First-principles data

[DFT-r2SCAN] Co6HfTi2Si6 (Fmmm, No. 69): ΔEf = -0.60 eV/atom
[DFT-PBEsol] NpS2 (P4/nmm, No. 129): mean atomic volume = 18.4 A^3/atom
[DFT (LDA)] CoAlCl6 (C2, No. 5) (remark: doubtful): me* = 4.70 m_0
[DFT-HSE06] Hf6PdAs2 (P31m, No. 157), neutral v_As defect, calculated in a cell of 27 atoms: DOS within ~0.4 eV of EF = 0.556 states/eV per atom